{"compound": "orthorhombic Gd3Si3B", "space_group": "Imm2, no. 44", "method": "r²SCAN", "E_form [eV/atom]": -0.72}
{"compound": "hexagonal MoB3As5", "space_group": "P63mc, no. 186", "method": "r²SCAN", "E_form [eV/atom]": -0.11}
{"compound": "cubic Mo3Ni2TlCsO12", "space_group": "P213, no. 198", "method": "r²SCAN+U", "E_form [eV/atom]": -1.81}
{"compound": "InSe", "space_group": "Pnma", "observed": "InSe (phase not stated): formation enthalpy -28 kcal/mol (298 K)", "method": "r²SCAN+rVV10", "E_form [eV/atom]": -0.64}